With TM, we obtain for intermetallic TaAl(10-10) surface [P6_3/mmc, hexagonal] (slab thickness = 12.6 Å) a DOS near EF (about ±0.2 eV) of 0.572 states/eV per atom. With DFT (LDA), we obtain for the (110) surface of AuAg4 [I4/mmm] (8.1 Å film) (remark: doubtful) a DOS near EF (about ±0.2 eV) of 0.294 states/eV per atom.